First-principles data

[PBEsol] Si migration along the hcp Ru (10-13)[1-210] symmetric tilt GB (remark: the same calculation in r2SCAN missed its lab check): energy difference between substitutional Si and the most stable state of Si there = 0.00 eV, E(Si_Ru + V_Ru pair) − E(most stable Si state there) = 1.98 eV, ΔE_int for Si (interstitial or interstitialcy, relative to the most stable Si state there) = 1.62 eV
[RPBE] Si diffusion along the W Σ13(431)[-111] symmetric tilt GB (bcc) (remark: the same calculation in r2SCAN missed its lab check): energy difference between substitutional Si and the most stable state of Si there = 0.00 eV, E(Si_W + V_W pair) − E(most stable Si state there) = 1.58 eV, ΔE_int for Si (interstitial or interstitialcy, relative to the most stable Si state there) = 0.64 eV
[r2SCAN] Si diffusion along the Σ5 (001) twist grain boundary in bcc Mo (remark: this method missed its lab check): energy difference between substitutional Si and the most stable state of Si there = 0.00 eV, E(Si_Mo + V_Mo pair) − E(most stable Si state there) = 1.28 eV, ΔE_int for Si (interstitial or interstitialcy, relative to the most stable Si state there) = 1.03 eV
[r2SCAN] Si diffusion along the Cu(111)/β-Si3N4(0001) coincidence interface, 9:1 coincidence cell, rotation angle 0°, Si3N4 strained by -0.3% and -0.3% (remark: this method missed its lab check; an idealized interface): energy difference between substitutional Si and the most stable state of Si there = 0.00 eV, E(Si_Cu + V_Cu pair) − E(most stable Si state there) = 0.42 eV, ΔE_int for Si (interstitial or interstitialcy, relative to the most stable Si state there) = 0.55 eV
[PBEsol] Si grain-boundary diffusion in the Σ = 11 (113)[1-10] symmetric tilt GB of FCC Ir (remark: the same calculation in r2SCAN missed its lab check): energy difference between substitutional Si and the most stable state of Si there = 0.00 eV, E(Si_Ir + V_Ir pair) − E(most stable Si state there) = 1.41 eV
[RPBE] migration of Si atoms along the symmetric Σ7 [-111] tilt grain boundary on the (321) plane in fcc Al (remark: the same calculation in r2SCAN missed its lab check): energy difference between substitutional Si and the most stable state of Si there = 0.00 eV, E(Si_Al + V_Al pair) − E(most stable Si state there) = 0.31 eV, ΔE_int for Si (interstitial or interstitialcy, relative to the most stable Si state there) = 0.17 eV
[r2SCAN] diffusion of Si along the fcc Rh Σ5 (310)[001] symmetric tilt GB (remark: this method missed its lab check): energy difference between substitutional Si and the most stable state of Si there = 0.00 eV, E(Si_Rh + V_Rh pair) − E(most stable Si state there) = 1.21 eV, ΔE_int for Si (interstitial or interstitialcy, relative to the most stable Si state there) = 0.03 eV